Computed values

| compound | symmetry | system | theory | result |
|---|---|---|---|---|
| 2H-CuFeO$_2$ | - | temperature: 600 K | r²SCAN+U | κ$_L$,a 7.3 W/m·K; phonon thermal conductivity along b 7.3 W/m·K; lattice part of the thermal conductivity along c 15 W/m·K |
| K2BaTa2O7 | I4/mmm | at 600 K | r2SCAN | κ$_L$,a 3.8 W/m·K; phonon thermal conductivity along b 3.8 W/m·K; lattice part of the thermal conductivity along c 1.6 W/m·K |
| rhombohedral ZnNi$_2$IrO$_6$ | R3, no. 146 | temperature: 600 K | r²SCAN+U | κ$_L$,a 3.4 W/m·K; phonon thermal conductivity along b 3.4 W/m·K; lattice part of the thermal conductivity along c 3.3 W/m·K |
| monoclinic SbS$_2$ | C2/m, no. 12 | temperature: 300 K | r²SCAN+rVV10 | phonon thermal conductivity along b 3.4 W/m·K |
| orthorhombic BiCuO$_3$ | Pnma, no. 62 | temperature: 300 K | r2SCAN | κ$_L$,a 4.0 W/m·K; phonon thermal conductivity along b 6.7 W/m·K; lattice part of the thermal conductivity along c 3.7 W/m·K |
| γ-Mg$_2$GeO$_4$ | - | temperature: 300 K | r2SCAN | lattice contribution to the thermal conductivity 34 W/m·K; phonon thermal conductivity of the isotopically pure crystal 36 W/m·K; κ$_{ph}$ with boundary scattering for 100 nm grains 17 W/m·K; phonon thermal diffusivity 12 mm²/s; constant-volume heat capacity 2.92 MJ/(m³ K); heat-capacity-weighted mean anharmonic linewidth relative to frequency (%) 0.76 |
| monoclinic Ca$_2$P$_2$Se$_6$ | P2$_1$/c, no. 14 | temperature: 600 K | r2SCAN | lattice contribution to the thermal conductivity 0.54 W/m·K; phonon thermal conductivity of the isotopically pure crystal 0.54 W/m·K; κ$_{ph}$ with boundary scattering for 100 nm grains 0.49 W/m·K; phonon thermal diffusivity 0.34 mm²/s; constant-volume heat capacity 1.60 MJ/(m³ K); heat-capacity-weighted mean anharmonic linewidth relative to frequency (%) 7.1 |
| sinoite (Si$_2$ON$_2$) | - | temperature: 600 K | r2SCAN | κ$_L$,a 31 W/m·K; phonon thermal conductivity along b 40 W/m·K; lattice part of the thermal conductivity along c 41 W/m·K |
| trigonal BiFeSbO$_6$ | P-3, no. 147 | temperature: 600 K | r²SCAN+U | lattice contribution to the thermal conductivity 2.9 W/m·K; phonon thermal conductivity of the isotopically pure crystal 2.9 W/m·K; κ$_{ph}$ with boundary scattering for 100 nm grains 2.2 W/m·K; phonon thermal diffusivity 0.93 mm²/s; constant-volume heat capacity 3.09 MJ/(m³ K); heat-capacity-weighted mean anharmonic linewidth relative to frequency (%) 3.3 |
| monoclinic Li$_2$Ag$_3$PuO$_6$ | C2/m, no. 12 | temperature: 300 K | r2SCAN | κ$_L$,a 2.8 W/m·K; phonon thermal conductivity along b 2.6 W/m·K; lattice part of the thermal conductivity along c 11 W/m·K |
| Ba4Cu3SnO9 | Pm-3n | at 600 K | r2SCAN | lattice contribution to the thermal conductivity 1.9 W/m·K; phonon thermal conductivity of the isotopically pure crystal 1.9 W/m·K; κ$_{ph}$ with boundary scattering for 100 nm grains 1.7 W/m·K; phonon thermal diffusivity 0.72 mm²/s; constant-volume heat capacity 2.66 MJ/(m³ K); heat-capacity-weighted mean anharmonic linewidth relative to frequency (%) 6.0 |
| tetragonal PrTeCl | P4/nmm, no. 129 | temperature: 600 K | r²SCAN+rVV10 | κ$_L$,a 2.4 W/m·K; phonon thermal conductivity along b 2.4 W/m·K; lattice part of the thermal conductivity along c 1.9 W/m·K |